Simulation summary

| formula | symmetry | system | method | remark | result |
|---|---|---|---|---|---|
| L21 AlCu₂Ti | - | - | r2SCAN | - | density of states within about 0.2 eV of the Fermi energy 0.394 states/eV per atom; average Fermi velocity 5.388 10⁵ m/s |
| CoSi | C2/m, monoclinic | - | vdW-DF3-opt2 | - | density of states within about 0.2 eV of the Fermi energy 0.734 states/eV per atom; average Fermi velocity 3.516 10⁵ m/s |
| Al₃Pd₂Y | P6/mmm, hexagonal | - | BLYP | - | density of states within about 0.2 eV of the Fermi energy 0.457 states/eV per atom |
| TiTaSi₄ | C2/m, monoclinic | on the lattice of ZrTiSi4 | SG4 | - | density of states within about 0.2 eV of the Fermi energy 0.398 states/eV per atom |
| orthorhombic PtGe | - | +3% biaxial strain in the (001) plane | r2SCAN | - | density of states within about 0.2 eV of the Fermi energy 0.232 states/eV per atom; total energy per atom referenced to zero strain 19.92 meV per atom; direction-averaged in-plane stress σip (positive for tension) 6.206 GPa |
| NiTiHfSi₃ | Amm2, orthorhombic | - | vdW-DF3-opt2 | - | density of states within about 0.2 eV of the Fermi energy 0.718 states/eV per atom |
| TiCu3 | P63/mmc | - | r2SCAN | - | density of states within about 0.2 eV of the Fermi energy 0.912 states/eV per atom |
| AlNi₂Pd | P4/mmm, tetragonal | at 5 GPa | r2SCAN | - | density of states within about 0.2 eV of the Fermi energy 0.593 states/eV per atom; average Fermi velocity 3.314 10⁵ m/s; electron spin polarization in an energy window around EF -64.79 %; maximum spin magnetic moment on a single atom 0.436 μ_B |
| Mo₂WZr | Fm3̄m, cubic | - | rSCAN | - | density of states within about 0.2 eV of the Fermi energy 0.769 states/eV per atom; average Fermi velocity 6.311 10⁵ m/s |
| rock-salt WN | - | - | LDA | - | density of states within about 0.2 eV of the Fermi energy 0.614 states/eV per atom; average Fermi velocity 8.640 10⁵ m/s; total energy with respect to the WC structure type 392.5 meV per atom |
| MgAg2SnSe4 | P-42m | -1.5% uniaxial strain along [001] | PBEsol | - | density of states within about 0.2 eV of the Fermi energy 0.091 states/eV per atom; total energy per atom referenced to zero strain 0.439 meV per atom; tension-positive uniaxial stress -0.345 GPa |
| Mn6InGaC2 | Fm-3m | -1% uniaxial strain along [001] | HISS | - | density of states within about 0.2 eV of the Fermi energy 0.118 states/eV per atom; electron spin polarization in an energy window around EF 78.68 %; maximum spin magnetic moment on a single atom 3.993 μ_B; total energy per atom referenced to zero strain 0.931 meV per atom; tension-positive uniaxial stress -2.020 GPa |
| InGa₃NAs₃ | Amm2, orthorhombic | - | r2SCAN | - | density of states within about 0.2 eV of the Fermi energy 0.177 states/eV per atom |
| Ti2SSeTe2 | P3m1 | -3.6% biaxial strain in the (0001) plane | rVV10 | - | density of states within about 0.2 eV of the Fermi energy 0.511 states/eV per atom; total energy per atom referenced to zero strain 23.00 meV per atom; direction-averaged in-plane stress σip (positive for tension) -4.251 GPa |
| In₄N₃Sb | R3m, rhombohedral | - | TASK | - | density of states within about 0.2 eV of the Fermi energy 0.145 states/eV per atom |
| InAgYCa | F4̄3m, cubic | - | r²SCAN+rVV10 | - | density of states within about 0.2 eV of the Fermi energy 0.484 states/eV per atom; average Fermi velocity 5.992 10⁵ m/s; Drude ħω_p (rms average over x, y and z) 4.502 eV; ρ × λ (directional average) 14.90 10⁻¹⁶ Ω m² |
| ZrAuZn4 | P6/mmm | +1.6% biaxial strain in the (11-20) plane | PBEsol | - | density of states within about 0.2 eV of the Fermi energy 0.410 states/eV per atom; total energy per atom referenced to zero strain 5.389 meV per atom; direction-averaged in-plane stress σip (positive for tension) 3.256 GPa |
| NbV₃N₄ | I4/mmm, tetragonal | - | PBEsol | - | density of states within about 0.2 eV of the Fermi energy 0.780 states/eV per atom |
| CrTiSiC3 | P3m1 | - | r2SCAN | - | density of states within about 0.2 eV of the Fermi energy 0.199 states/eV per atom; electron spin polarization in an energy window around EF 92.38 %; maximum spin magnetic moment on a single atom 1.857 μ_B |
| AlPdSr₂ | R3m, rhombohedral | - | WC | - | density of states within about 0.2 eV of the Fermi energy 0.809 states/eV per atom; average Fermi velocity 4.134 10⁵ m/s |
| Pd₄Se | P4̄2₁c, tetragonal | -3% biaxial strain in the (001) plane | LDA | - | density of states within about 0.2 eV of the Fermi energy 0.416 states/eV per atom; total energy per atom referenced to zero strain 12.29 meV per atom; direction-averaged in-plane stress σip (positive for tension) -3.990 GPa |
| SnCd₃S₄ | P4/mmm, tetragonal | on the lattice of Pb3SnS4 | PBEsol | - | density of states within about 0.2 eV of the Fermi energy 0.119 states/eV per atom |
| Cu₂W | I4/mmm, tetragonal | on the lattice of TaCu2 | PBEsol | - | density of states within about 0.2 eV of the Fermi energy 0.561 states/eV per atom; average Fermi velocity 5.376 10⁵ m/s |
| CoTiGe | P6̄2m, hexagonal | +3.6% biaxial strain in the (0001) plane | rVV10 | doubtful: the average over energy may be far from the value at the Fermi level itself, and can even change the other way | density of states within about 0.2 eV of the Fermi energy 0.884 states/eV per atom |
| GaCo₂Ge | Fm3̄m, cubic | +3% biaxial strain in the (001) plane | HSE06 | - | density of states within about 0.2 eV of the Fermi energy 0.271 states/eV per atom; electron spin polarization in an energy window around EF -24.39 %; maximum spin magnetic moment on a single atom 1.123 μ_B; total energy per atom referenced to zero strain 17.22 meV per atom; direction-averaged in-plane stress σip (positive for tension) 7.239 GPa |
| VSb₂ | I4/mcm, tetragonal | -3% biaxial strain in the (110) plane, other dimensions held | WC | - | density of states within about 0.2 eV of the Fermi energy 0.782 states/eV per atom |
| Sn₂Cu₂Ca | C2/m, monoclinic | -0.5% uniaxial strain along [001] | r2SCAN | - | density of states within about 0.2 eV of the Fermi energy 0.355 states/eV per atom; total energy per atom referenced to zero strain 0.171 meV per atom; tension-positive uniaxial stress -0.496 GPa |
| ZrHf₂N | Immm, orthorhombic | - | WC | - | density of states within about 0.2 eV of the Fermi energy 0.677 states/eV per atom; average Fermi velocity 3.013 10⁵ m/s |
| TiNi | P2₁/m, monoclinic | +2% uniaxial strain along [100] | PBEsol | - | density of states within about 0.2 eV of the Fermi energy 0.723 states/eV per atom; average Fermi velocity 2.416 10⁵ m/s |
| CaCu2GaSi | I4mm | on the lattice of CaRh2GaSi | r2SCAN | - | density of states within about 0.2 eV of the Fermi energy 0.398 states/eV per atom; Drude ħω_p (rms average over x, y and z) 6.104 eV; basal-plane Drude plasma energy ħω_p 5.637 eV; Drude plasma energy ħω_p along the c axis 6.942 eV; ρ × λ (directional average) 10.96 10⁻¹⁶ Ω m²; product of resistivity and electron mean free path in the ab plane 11.63 10⁻¹⁶ Ω m² |
| B2 RhTi | - | - | PBEsol | - | density of states within about 0.2 eV of the Fermi energy 1.406 states/eV per atom; average Fermi velocity 3.499 10⁵ m/s |
| Au₂Pd₃Zr | Cmmm, orthorhombic | -1% biaxial strain in the (001) plane | PBEsol | - | density of states within about 0.2 eV of the Fermi energy 0.365 states/eV per atom; total energy per atom referenced to zero strain 2.280 meV per atom; direction-averaged in-plane stress σip (positive for tension) -2.335 GPa |